Computed values

compound & space group & method & cell parameter a [angstrom] & b [angstrom] & unit-cell edge length c [angstrom] \\
\hline
RhPtPdSn & Pmmm & DFT (r2SCAN) & 3.917 & 3.963 & 4.065 \\